Computed values

AgAl (Pmmn), neutral point defect Va_Ag, 32-atom cell by WC => density of states within about 0.4 eV of the Fermi level 0.270 states/eV per atom
MoNi₃ (P6₃/mmc), neutral point defect Mo_Ni, 24-atom cell by PBEsol => density of states within about 0.4 eV of the Fermi level 0.953 states/eV per atom
Sr₃LaPt₈ (Cm), neutral point defect Va_Sr (next to 3 La, 12 Pt and 1 Sr), 36-atom cell by BEEF-vdW => density of states within about 0.4 eV of the Fermi level 0.576 states/eV per atom
ScMnRuSi2 (I-4m2) by PBEsol => density of states within about 0.4 eV of the Fermi level 0.525 states/eV per atom, spin polarisation near the Fermi level -10.05 %, largest spin moment on one atom 2.455 μB
Ti₃S₄Se₂ (P3m1), neutral point defect Va_S (site 1 of 4), 36-atom cell by LDA => density of states within about 0.4 eV of the Fermi level 0.471 states/eV per atom
Ba₂MgAu₆Al (R3̄m), point defect Sr_Ba, 1 in 6 by r2SCAN => density of states within about 0.4 eV of the Fermi level 0.383 states/eV per atom
AuIn (P2₁/m) by r2SCAN => density of states within about 0.4 eV of the Fermi level 0.284 states/eV per atom
UV₂ (Fd3̄m) by TM (remark: doubtful: the average over energy may be far from the value at the Fermi level itself, and can even change the other way) => density of states within about 0.4 eV of the Fermi level 1.732 states/eV per atom